According to HSE06, a Zn vacancy next to a substitutional P impurity at the Te site in zinc blende ZnTe (in its lowest form at each charge) (remark: the pair may not be bound; not checked against measurements) has a ΔE^f (q = -2, EF = Ev, hydrostatic, ΔV/V0 = -1.5%) of -122 meV, a ΔE^f (q = -2, EF = Ev, hydrostatic, ΔV/V0 = +1.5%) of 104 meV, a change in defect formation energy at -2% biaxial strain in the (001) plane, most favorable orientation, charge state -2, Fermi level at the VBM of -290 meV, a change in defect formation energy at +2% biaxial strain in the (001) plane, most favorable orientation, charge state -2, Fermi level at the VBM of -85 meV, an E_form(ε = -1%) − E_form(ε = 0), uniaxial σ ∥ [110], q = -2, EF = EV, lowest-energy orientation of -132 meV and an E_form(ε = +1%) − E_form(ε = 0), uniaxial σ ∥ [110], q = -2, EF = EV, lowest-energy orientation of -18 meV.

At the HSE06 level, Si on Al's site next to a vacancy of As in zinc-blende AlAs [F-43m] (in its lowest form at each charge) (remark: not checked against measurements) shows a hydrostatic strain-induced shift in formation energy for charge state q = 0 at ΔV/V = -1.5% of -182 meV, a hydrostatic strain-induced shift in formation energy for charge state q = 0 at ΔV/V = +1.5% of 158 meV, an E_f(ε) − E_f(0) for charge state q = 0, biaxial strain ε = +2% in the (001) plane, most favorable orientation of 166 meV and a strain-induced shift in formation energy for the lowest-energy defect orientation, uniaxial stress along [110], +1% strain, q = 0 of -11 meV.

According to HSE06, a substitutional Nb impurity at the Hf site in baddeleyite-type hafnium oxide (in its lowest form at each charge) (remark: the supercell may bias an open shell's anisotropy; not checked against measurements) has a ΔE^f (q = -1, EF = Ev, hydrostatic, ΔV/V0 = -1.5%) of 49 meV, a ΔE^f (q = -1, EF = Ev, hydrostatic, ΔV/V0 = +1.5%) of -28 meV, a ΔE_form (-2% biaxial strain, (001) plane, q = -1, EF at VBM) of 125 meV, a ΔE_form (+2% biaxial strain, (001) plane, q = -1, EF at VBM) of -112 meV, a formation energy change ΔE_form at the VBM for defect charge -1 (uniaxial stress ∥ [100], -1% strain) of 56 meV and a formation energy change ΔE_form at the VBM for defect charge -1 (uniaxial stress ∥ [100], +1% strain) of -54 meV.

At the HSE06 level, a substitutional F impurity at the O site next to a substitutional Al impurity at the Sc site in bixbyite scandium oxide (in its lowest form at each charge) (remark: not checked against measurements) shows a ΔE^f (q = -1, EF = Ev, hydrostatic, ΔV/V0 = -1.5%) of -48 meV, a ΔE^f (q = -1, EF = Ev, hydrostatic, ΔV/V0 = +1.5%) of 38 meV, a change in defect formation energy at -2% biaxial strain in the (001) plane, most favorable orientation, charge state -1, Fermi level at the VBM of -165 meV, a change in defect formation energy at +2% biaxial strain in the (001) plane, most favorable orientation, charge state -1, Fermi level at the VBM of -72 meV, an E_form(ε = -1%) − E_form(ε = 0), uniaxial σ ∥ [110], q = -1, EF = EV, lowest-energy orientation of -63 meV and an E_form(ε = +1%) − E_form(ε = 0), uniaxial σ ∥ [110], q = -1, EF = EV, lowest-energy orientation of -33 meV.

According to HSE06, a substitutional N impurity at the O site next to a substitutional La impurity at the Hf site in ordered Hf₀.₅Zr₀.₅O₂ [#7] (an ordered alloy, in its lowest form at each charge) (remark: the pair may not be bound; not checked against measurements) has a ΔE^f (q = -2, EF = Ev, hydrostatic, ΔV/V0 = -1.5%) of 380 meV, a ΔE^f (q = -2, EF = Ev, hydrostatic, ΔV/V0 = +1.5%) of -360 meV, a ΔE_form (-2% biaxial strain, (001) plane, q = -2, EF at VBM) of 634 meV, a ΔE_form (+2% biaxial strain, (001) plane, q = -2, EF at VBM) of -580 meV, a formation energy change ΔE_form at the VBM for defect charge -2 (uniaxial stress ∥ [100], -1% strain) of 44 meV and a formation energy change ΔE_form at the VBM for defect charge -2 (uniaxial stress ∥ [100], +1% strain) of -44 meV.

At the HSE06 level, S on N's site next to Si on Al's site in wurtzite AlN [P63mc] (in its lowest form at each charge) (remark: not checked against measurements) shows a hydrostatic strain-induced shift in formation energy for charge state q = 0 at ΔV/V = -1.5% of 265 meV, a hydrostatic strain-induced shift in formation energy for charge state q = 0 at ΔV/V = +1.5% of -260 meV, a change in defect formation energy at -2% biaxial strain in the (001) plane for charge state 0 of 398 meV, a change in defect formation energy at +2% biaxial strain in the (001) plane for charge state 0 of -428 meV, a strain-induced shift in formation energy for the lowest-energy defect orientation, uniaxial stress along [100], -1% strain, q = 0 of 32 meV and a strain-induced shift in formation energy for the lowest-energy defect orientation, uniaxial stress along [100], +1% strain, q = 0 of -95 meV.

At the HSE06 level, a substitutional Ga impurity at the Ge site next to a substitutional F impurity at the O site in argutite (germanium dioxide) (in its lowest form at each charge) (remark: not checked against measurements) shows a hydrostatic strain-induced shift in formation energy for charge state q = 0 at ΔV/V = -1.5% of 88 meV, a hydrostatic strain-induced shift in formation energy for charge state q = 0 at ΔV/V = +1.5% of -88 meV, a change in defect formation energy at -2% biaxial strain in the (001) plane for charge state 0 of 140 meV, a change in defect formation energy at +2% biaxial strain in the (001) plane for charge state 0 of -152 meV, a change in defect formation energy at -1% strain under uniaxial stress along [100], charge state 0 of 19 meV and a change in defect formation energy at +1% strain under uniaxial stress along [100], charge state 0 of -21 meV.

At the HSE06 level, Ga on the As site in zinc blende gallium arsenide [#216] (in its lowest form at each charge) shows a ΔE^f (q = -2, EF = Ev, hydrostatic, ΔV/V0 = -1.5%) of 47 meV, a ΔE^f (q = -2, EF = Ev, hydrostatic, ΔV/V0 = +1.5%) of -50 meV, a change in defect formation energy at -2% biaxial strain in the (001) plane, most favorable orientation, charge state -2, Fermi level at the VBM of -99 meV, a change in defect formation energy at +2% biaxial strain in the (001) plane, most favorable orientation, charge state -2, Fermi level at the VBM of -362 meV, an E_form(ε = -1%) − E_form(ε = 0), uniaxial σ ∥ [110], q = -2, EF = EV, lowest-energy orientation of -102 meV and an E_form(ε = +1%) − E_form(ε = 0), uniaxial σ ∥ [110], q = -2, EF = EV, lowest-energy orientation of -88 meV.

According to HSE06, a substitutional Zn impurity next to a substitutional Te impurity in diamond cubic silicon (in its lowest form at each charge) has a ΔE^f (q = +1, EF = Ev, hydrostatic, ΔV/V0 = -1.5%) of 141 meV, a ΔE^f (q = +1, EF = Ev, hydrostatic, ΔV/V0 = +1.5%) of -140 meV and an E_form(ε = +1%) − E_form(ε = 0), uniaxial σ ∥ [110], q = +1, EF = EV, lowest-energy orientation of -50 meV.

At the HSE06 level, Cl on O's site next to Cl on O's site in α-Al2O3 [R-3c] (in its lowest form at each charge) (remark: not checked against measurements) shows a ΔE^f (q = +2, EF = Ev, hydrostatic, ΔV/V0 = -1.5%) of 607 meV, a ΔE^f (q = +2, EF = Ev, hydrostatic, ΔV/V0 = +1.5%) of -597 meV, a ΔE_form (-2% biaxial strain, (001) plane, q = +2, EF at VBM) of 1218 meV, a ΔE_form (+2% biaxial strain, (001) plane, q = +2, EF at VBM) of -744 meV, an E_form(ε = -1%) − E_form(ε = 0), uniaxial σ ∥ [100], q = +2, EF = EV, lowest-energy orientation of 192 meV and an E_form(ε = +1%) − E_form(ε = 0), uniaxial σ ∥ [100], q = +2, EF = EV, lowest-energy orientation of -161 meV.

According to HSE06, Sc on Si's site next to interstitial F in 4H-SiC [P63mc] (in its lowest form at each charge) (remark: not checked against measurements) has a ΔE^f (q = +1, EF = Ev, hydrostatic, ΔV/V0 = -1.5%) of 408 meV, a ΔE^f (q = +1, EF = Ev, hydrostatic, ΔV/V0 = +1.5%) of -397 meV, a ΔE_form (-2% biaxial strain, (001) plane, q = +1, EF at VBM) of 876 meV, a ΔE_form (+2% biaxial strain, (001) plane, q = +1, EF at VBM) of -709 meV, an E_form(ε = -1%) − E_form(ε = 0), uniaxial σ ∥ [100], q = +1, EF = EV, lowest-energy orientation of 212 meV and an E_form(ε = +1%) − E_form(ε = 0), uniaxial σ ∥ [100], q = +1, EF = EV, lowest-energy orientation of -133 meV.

At the HSE06 level, Cl on O's site next to Sc on Zr's site in monoclinic ZrO2 [P21/c] (in its lowest form at each charge) (remark: not checked against measurements) shows a hydrostatic strain-induced shift in formation energy for charge state q = 0 at ΔV/V = -1.5% of 87 meV, a hydrostatic strain-induced shift in formation energy for charge state q = 0 at ΔV/V = +1.5% of -143 meV, a change in defect formation energy at +2% biaxial strain in the (001) plane for charge state 0 of -368 meV, a change in defect formation energy at -1% strain under uniaxial stress along [100], charge state 0 of 20 meV and a change in defect formation energy at +1% strain under uniaxial stress along [100], charge state 0 of -30 meV.